Simulation summary

compound & space group & system & theory & remark & E$_{f}$ [eV] \\
\hline
Rb$_{2}$O$_{6}$IBr & R3m & neutral point defect I$_{i}$, 30-site supercell, all Δμ = 0 relative to the elemental phases & MACE-MPA-0 (machine-learned potential) & - & 1.2 \\
W2SSeTe2 & P3m1 & neutral Te vacancy (site 2 of 2), 24-atom cell, from the pure elements & rev-vdW-DF2 & - & 1.9 \\
L10 PdZn & P4/mmm & neutral point defect H$_{i}$, 32-atom cell, Zn-rich growth conditions & SCAN & doubtful: it includes the strain energy of another functional's geometry & 0.9 \\
LiYCu$_{4}$ & F$\bar{4}$3m & neutral point defect V$_{Cu}$, 24-site supercell, all Δμ = 0 relative to the elemental phases & GGA-PBEsol & - & 1.2 \\
RuIr$_{6}$ & C2/m & neutral point defect V$_{Ir}$ (next to 9 Ir and 3 Ru), 28-atom cell, Ru-rich growth conditions & GGA-PBEsol & - & 2.3 \\
HfSn3S7Se & P3m1 & neutral S vacancy (site 3 of 7), 36-atom cell, from the pure elements & PBE+D3(BJ) & - & 1.7 \\
TaNbC & P3m1 & neutral point defect Ta$_{Nb}$, 27-site supercell, all Δμ = 0 relative to the elemental phases & GGA-PBEsol & - & -0.1 \\
B19 TiPt & - & neutral point defect V$_{Pt}$, 32-atom cell, Ti-rich growth conditions & SevenNet-l3i5 (machine-learned potential) & - & 0.8 \\